compound, symmetry, functional, remark, mixing energy relative to Rb2AgSb and K2AgSb in the Cmcm structure [meV per atom]
orthorhombic Ag1 K1 Rb1 Sb1, #40, HSE06, doubtful: it includes the strain energy of another functional's geometry, 4.504